formula	method	remark	φ$_{Bp}$ [eV]
crystalline Ru/amorphous HfO$_2$ interface, with 4.5 O/nm² at the interface	r2SCAN with HSE06 band edges	a learned potential made the glass; doubtful	2.886
Cr$_3$Cu/amorphous Al$_2$O$_3$ interface	r2SCAN with HSE06 band edges	a learned potential made the glass; doubtful	4.304
crystalline Pt3Ti on amorphous HfO2	r2SCAN with HSE06 band edges	a learned potential made the glass; doubtful	3.433
P-62m TaN(10-11) on I-43d Bi4Ge3O12(110)	r2SCAN+rVV10 with HSE06 band edges	this method failed a lab check: a barrier's change between two metals on one substrate	2.79
largely disordered Al$_3$Ru/amorphous ZrO$_2$ interface, with 2 O/nm² at the interface	r2SCAN with HSE06 band edges	a learned potential made the glass; doubtful	4.228
crystalline ScWN2 on amorphous HfO2 with 4.5 O/nm² between them	r2SCAN with HSE06 band edges	a learned potential made the glass; doubtful	3.473
largely disordered BaNb/amorphous HfO$_2$ interface, with 2 O/nm² at the interface	r2SCAN with HSE06 band edges	a learned potential made the glass; doubtful	4.699
crystalline Ta$_3$NbN$_4$/amorphous Al$_2$O$_3$ interface	r2SCAN with HSE06 band edges	a learned potential made the glass; doubtful	4.039
largely disordered BaIr/amorphous Al$_2$O$_3$ interface, with 2 O/nm² at the interface	r2SCAN with HSE06 band edges	a learned potential made the glass; doubtful	5.004
Mo$_3$Tl/amorphous Al$_2$O$_3$ interface	r2SCAN with HSE06 band edges	a learned potential made the glass; doubtful	4.354
NiGe(101) contact on PbI$_2$(0001) [4H polytype]	r2SCAN+rVV10 with HSE06 band edges	this method failed a lab check: a barrier's change between two metals on one substrate	2.08
Fe$_3$Mg/amorphous Al$_2$O$_3$ interface	r2SCAN with HSE06 band edges	a learned potential made the glass; doubtful	4.828
crystalline Mo$_3$Cd/amorphous ZrO$_2$ interface, with 2 O/nm² at the interface	r2SCAN with HSE06 band edges	a learned potential made the glass; doubtful	3.826
Ti$_3$Al(0001) contact on TlInSe$_2$(110)	r2SCAN+rVV10 with HSE06 band edges	this method failed a lab check: a barrier's change between two metals on one substrate	0.43
TiZn/amorphous ZrO$_2$ interface	r2SCAN with HSE06 band edges	a learned potential made the glass; doubtful	4.052
W$_3$Tl/amorphous HfSiO$_4$ interface	r2SCAN with HSE06 band edges	a learned potential made the glass; doubtful	4.408